Simulation summary

OFR2 gives orthorhombic Au6Mn5 (#71) a calculated band gap of 0.00 eV.
r²SCAN predicts that rhombohedral ordered ZnS0.6Se0.4 (#160) (-1.5% [0001] uniaxial strain) has a calculated band gap of 2.12 eV.
As measured, unstrained NaTbSe2 (NaFeO2 type, R-3m) has a = 4.142, c = 20.8 Å. GGA-PBEsol gives rhombohedral NaTbSe2 (#166) (under biaxial strain of -1.5% in the (11-20) plane) a lattice constant c of 20.32 Å, a density of 5.729 g/cm³, a mean distance to the nearest neighbour of 2.860 Å, a shortest distance from Se to its first shell of neighbours of 2.831 Å, a longest distance from Se to its first shell of neighbours of 2.992 Å and a strain normal to the (11-20) plane of 0.823 %.
HSE predicts that tetragonal In4MnPd5 (#123) (in the unit cell of Mg4MnPd5) has a magnetic moment of 0.47 μB per atom.
r²SCAN+D3(BJ) predicts that monoclinic C26H16Te2 (#13) has a volume of 11.4 Å³ per atom.
BEEF-vdW predicts that rhombohedral BePb3S4 (#166) has a density of states within about 0.2 eV of the Fermi level of 0.030 states/eV per atom.
RS-DDH gives tetragonal PbB2S4 (#97) a calculated band gap of 3.40 eV.
HSE predicts that Ba5N2SeS (Cm) has a volume of 30.5 Å³ per atom.